With r2SCAN+D3(BJ), we obtain for ZnSe (Fm-3m) a density of states within about 0.2 eV of the Fermi level of 0.268 states/eV per atom, a mean Fermi velocity of 4.251 10⁵ m/s and an energy relative to the R-3m structure of 132.9 meV/atom.
Calculations on FeHf2Mn3 (R-3m, rhombohedral) (+0.75% biaxial strain in the (10-10) plane) with PBEsol (remark: doubtful: the average over energy may be far from the value at the Fermi level itself, and can even change the other way) yield a density of states within about 0.2 eV of the Fermi level of 0.938 states/eV per atom.